First-principles data

Compound; Space group; Case; Method; Remark; Result
diffusion of the interstitial O along the Σ5 (310)[001] symmetric tilt grain boundary in CsCl-type RuAl; -; -; PBEsol; not checked against measurements; "ΔEm ([001]) 0.65 eV; ΔEm ([1-30]) 2.59 eV; lowest-direction migration energy relative to bulk -0.73 eV; migration barrier in the easiest direction minus the bulk's, plus the segregation energy -2.48 eV"
diamond cubic elemental silicon; -; B_{i} migration, path: the lowest for long-range travel, charge +1; PBEsol; -; migration energy barrier 1.21 eV
Pt2Al3; P-3m1; Al on Pt's site paired with one Pt vacancy; PBEsol; "the same calculation in r2SCAN missed its lab check on diffusion in compounds; a lower path may exist"; "Em in the basal plane 2.28 eV; Q⊥c (formation plus migration), stoichiometric crystal at 300 °C 5.30 eV; Em (⊥ c) from the lowest metastable minimum on the path 2.20 eV; activation energy for migration along [001] 3.28 eV; defect formation energy plus migration barrier along the c axis, stoichiometric crystal at 300 °C 6.31 eV; diffusion barrier along [001] with the lowest metastable state along the pathway as the energy zero 3.20 eV"
diffusion of the Al vacancy along the (10-14) twin boundary in corundum Al2O3; -; charge -3; r2SCAN; "not checked against measurements; no finite-size charge correction; the two grains differ in potential"; "ΔEm ([-12-10]) 1.73 eV; ΔEm ([-2021]) 2.13 eV; lowest-direction migration energy relative to bulk -0.47 eV"
cubic cobalt disilicide (CoSi2); Fm-3m; Mg_{i} migration; RPBE on r²SCAN geometries; not checked against measurements; "migration barrier in all three dimensions 2.36 eV; solution energy at the highest saddle point, relative to bulk Mg 3.77 eV"
tetragonal dimolybdenum nitride (Mo2N); I41/amd; W_{i} migration; r2SCAN; "not checked against measurements; the host's order may not be its lowest; the perfect host can distort, which makes this less sure; a lower, rearranged form of the interstitial may be missing; a lower path may be missing"; "migration barrier Em (∥ [010]) 0.74 eV; upper bound on the 3D migration barrier 0.88 eV; solution energy at the highest saddle point, relative to bulk W 7.71 eV; migration barrier for purely interstitial diffusion, without occupying a host lattice site 0.67 eV"